[WC] tetragonal Ta₂MoPd (P4/mmm): near-Fermi-level density of states (DOS, window half-width ≈ 0.2 eV) = 0.829 states/eV per atom, mean Fermi velocity ⟨vF⟩ = 4.227 10⁵ m/s
[DFT-LDA] trigonal In₂AlAs₃ (101̄0) surface (P3̄m1), d_slab = 10.2 Å: near-Fermi-level density of states (DOS, window half-width ≈ 0.2 eV) = 0.408 states/eV per atom
[mBEEF] LaNiAs2 (P4/nmm), (100) surface, 9.9 Å film: near-Fermi-level density of states (DOS, window half-width ≈ 0.2 eV) = 0.728 states/eV per atom
[DFT-LDA] hexagonal Mg₄IrPdIn₂ (P6̄m2): near-Fermi-level density of states (DOS, window half-width ≈ 0.2 eV) = 0.488 states/eV per atom